r2SCAN predicts that a near-interface Si_C defect in Al2O3/4H-SiC(0001) (in 4H-SiC at 0.5 Å from interface 2, the C-face (000-1) side contacting Al2O3, (1O, 3Si)-coordinated site) (remark: one site in one model; one charge is only metastable; not converged with the cell's size; the same calculation in HSE06 missed its lab check) has a transition level above valence band of 4H-SiC (+2/+1) of -0.08 eV. HISS gives a C dangling bond (backed by three Si, a C adatom over a second-layer C) with added F near the interface of nitrided SiO2 on the polar faces of 4H-SiC (0.4 Å into the amorphous SiO2 from interface 1, the Si face, (0001), of 4H-SiC against nitrided SiO2) (remark: one site in one model; one charge is only metastable; a lower structure may be missing; the same calculation in HSE06 missed its lab check) a transition level above valence band of 4H-SiC (+1/0) of -0.85 eV.